{"formula": "orthorhombic caesium tellurate (Cs₂TeO₄)", "sg": "Pnma, orthorhombic", "xc": "r²SCAN+rVV10", "density [g/cm³]": 4.73, "energy above competing phases [meV/atom]": -93, "cohesive energy [eV/atom]": 3.79}
{"formula": "C14 zirconium dialuminide", "xc": "OFR2", "density [g/cm³]": 4.62, "experimental value": "density = 4.561 g/cm³ (X-ray density)"}
{"formula": "triclinic Fe₃H₂O₁₂Si₄", "sg": "P1, triclinic", "xc": "r²SCAN+U+rVV10", "density [g/cm³]": 3.41, "energy above competing phases [meV/atom]": -5, "experimental value": "Fe3H2O12Si4 (minnesotaite): density = 3.01 g/cm³ (specific gravity)"}
{"formula": "tetragonal BeCu₂Se₄Si", "sg": "I4̄2m, tetragonal", "xc": "r²SCAN+rVV10", "density [g/cm³]": 5.12, "cohesive energy [eV/atom]": 3.94}
{"formula": "LaScSi2B2O10", "sg": "Pc", "xc": "DFT (r2SCAN)", "density [g/cm³]": 4.12, "energy above competing phases [meV/atom]": 56, "cohesive energy [eV/atom]": 6.79}
{"formula": "orthorhombic magnesium selenide (MgSe)", "sg": "Cmc2₁, orthorhombic", "xc": "DFT (r2SCAN)", "density [g/cm³]": 3.35, "energy above competing phases [meV/atom]": 38, "cohesive energy [eV/atom]": 3.55, "experimental value": "MgSe (phase not stated): cohesive energy = 662 kJ/mol (heats of formation); MgSe (rock salt, Fm-3m): density = 4.21 g/cm³"}
{"formula": "cubic Co₃Fe", "sg": "Pm3̄m, cubic", "xc": "DFT (r2SCAN)", "density [g/cm³]": 8.73, "energy above competing phases [meV/atom]": 97, "cohesive energy [eV/atom]": 4.72, "states at Fermi level [per eV per atom]": 0.54}
{"formula": "orthorhombic Ba₂₀CsO₂₀", "sg": "Cmmm, orthorhombic", "xc": "r²SCAN+rVV10", "density [g/cm³]": 5.60, "energy above competing phases [meV/atom]": 37, "cohesive energy [eV/atom]": 5.22, "states at Fermi level [per eV per atom]": 0.03}
{"formula": "Li2TiSnO2(AsO4)2", "sg": "P21/m", "xc": "r²SCAN+rVV10", "density [g/cm³]": 4.36, "energy above competing phases [meV/atom]": 33, "cohesive energy [eV/atom]": 4.94}
{"formula": "triclinic Ga₄Hg₄InKS₆Se₆", "sg": "P1, triclinic", "xc": "DFT (r2SCAN)", "density [g/cm³]": 5.50, "energy above competing phases [meV/atom]": 34, "cohesive energy [eV/atom]": 2.89}
{"formula": "monoclinic Ba₈GeMo₇O₃₂", "sg": "P2, monoclinic", "xc": "r²SCAN+U", "density [g/cm³]": 4.86, "energy above competing phases [meV/atom]": 52}
{"formula": "CoVO4", "sg": "C2/m", "xc": "r²SCAN+U", "density [g/cm³]": 4.43, "energy above competing phases [meV/atom]": 55}
{"formula": "ilmenite-type lithium metatantalate", "xc": "DFT (r2SCAN)", "density [g/cm³]": 7.01, "energy above competing phases [meV/atom]": 53, "cohesive energy [eV/atom]": 6.50, "experimental value": "LiTaO3 (R3c): density = 7450 kg/m³ (single crystal, trigonal 3m)"}
{"formula": "Sr2GeSi", "sg": "Amm2", "xc": "r²SCAN+rVV10", "density [g/cm³]": 4.11, "energy above competing phases [meV/atom]": 6, "cohesive energy [eV/atom]": 3.84, "states at Fermi level [per eV per atom]": 0.27}
{"formula": "Pt2Ge", "sg": "P-3", "xc": "DFT (r2SCAN)", "density [g/cm³]": 16.39, "energy above competing phases [meV/atom]": 56, "cohesive energy [eV/atom]": 5.45, "states at Fermi level [per eV per atom]": 0.18}
{"formula": "triclinic Pa₃Pt₄Y", "sg": "P1̄, triclinic", "xc": "DFT (r2SCAN)", "density [g/cm³]": 14.64, "energy above competing phases [meV/atom]": 5, "cohesive energy [eV/atom]": 6.84, "states at Fermi level [per eV per atom]": 0.89}
{"formula": "orthorhombic Ge₄Sc₅", "sg": "Pnma, orthorhombic", "xc": "DFT (r2SCAN)", "density [g/cm³]": 4.80, "energy above competing phases [meV/atom]": -6, "cohesive energy [eV/atom]": 4.89, "states at Fermi level [per eV per atom]": 0.45}
{"formula": "orthorhombic CuMgNi", "sg": "Imma, orthorhombic", "xc": "DFT (r2SCAN)", "density [g/cm³]": 6.06, "energy above competing phases [meV/atom]": 14, "cohesive energy [eV/atom]": 3.55, "states at Fermi level [per eV per atom]": 0.53}
{"formula": "tetragonal lithium titanosilicate (Li₂TiSiO₅)", "sg": "P4/nmm, tetragonal", "xc": "DFT (r2SCAN)", "density [g/cm³]": 3.11, "energy above competing phases [meV/atom]": -16, "cohesive energy [eV/atom]": 5.92}
{"formula": "orthorhombic MgN₂O₂PY", "sg": "Pnma, orthorhombic", "xc": "DFT (r2SCAN)", "density [g/cm³]": 3.98, "energy above competing phases [meV/atom]": 110, "cohesive energy [eV/atom]": 5.68}
{"formula": "Sn2GeO6", "sg": "P321", "xc": "DFT (r2SCAN)", "density [g/cm³]": 6.82, "energy above competing phases [meV/atom]": 11, "cohesive energy [eV/atom]": 4.89}
{"formula": "Li4MgIn2SiTe4Se4", "sg": "P-42m", "xc": "r²SCAN+rVV10", "density [g/cm³]": 4.28, "energy above competing phases [meV/atom]": 47, "cohesive energy [eV/atom]": 3.34}
{"formula": "trigonal Mg₂NTi₂", "sg": "P3̄m1, trigonal", "xc": "DFT (r2SCAN)", "density [g/cm³]": 3.29, "cohesive energy [eV/atom]": 4.34, "states at Fermi level [per eV per atom]": 0.52}
{"formula": "4H-carborundum", "sg": "P6₃mc, hexagonal", "xc": "DFT (r2SCAN)", "density [g/cm³]": 3.23, "energy above competing phases [meV/atom]": -294, "cohesive energy [eV/atom]": 6.44, "experimental value": "density = 3.22 g/cm³ (4H, 298 K, from lattice parameters); SiC (phase not stated): cohesive energy = 1185 kJ/mol, or 6.141 eV per atom"}
{"formula": "tetragonal LaO₄Pa", "sg": "I4₁/amd, tetragonal", "xc": "DFT (r2SCAN)", "density [g/cm³]": 8.56, "energy above competing phases [meV/atom]": 36, "cohesive energy [eV/atom]": 7.56}
{"formula": "trigonal C₈GeSi₇", "sg": "P3m1, trigonal", "xc": "DFT (r2SCAN)", "density [g/cm³]": 3.60, "energy above competing phases [meV/atom]": 54, "cohesive energy [eV/atom]": 6.30}
{"formula": "orthorhombic BW₃", "sg": "Cmcm, orthorhombic", "xc": "DFT (r2SCAN)", "density [g/cm³]": 17.59, "energy above competing phases [meV/atom]": 77, "cohesive energy [eV/atom]": 7.65, "states at Fermi level [per eV per atom]": 0.49}
{"formula": "hexagonal Ni₉Sn₄Te₈", "sg": "P6₃/mmc, hexagonal", "xc": "DFT-LDA", "density [g/cm³]": 8.57, "energy above competing phases [meV/atom]": -5, "states at Fermi level [per eV per atom]": 0.60}
{"formula": "rhombohedral C₄CaNb₃", "sg": "R3̄m, rhombohedral", "xc": "DFT (r2SCAN)", "density [g/cm³]": 6.22, "energy above competing phases [meV/atom]": 164, "cohesive energy [eV/atom]": 6.88, "states at Fermi level [per eV per atom]": 0.37}
{"formula": "orthorhombic MgN₃Ti₂", "sg": "Immm, orthorhombic", "xc": "DFT (r2SCAN)", "density [g/cm³]": 4.69, "energy above competing phases [meV/atom]": 5, "cohesive energy [eV/atom]": 5.94, "states at Fermi level [per eV per atom]": 0.27}
{"formula": "Sr4TiGeV2O12", "sg": "P4/mmm", "xc": "r²SCAN+U", "density [g/cm³]": 5.51, "energy above competing phases [meV/atom]": 33}
{"formula": "La4AlN3", "sg": "P4mm", "xc": "DFT (r2SCAN)", "density [g/cm³]": 6.22, "energy above competing phases [meV/atom]": 21, "cohesive energy [eV/atom]": 5.46, "states at Fermi level [per eV per atom]": 0.33}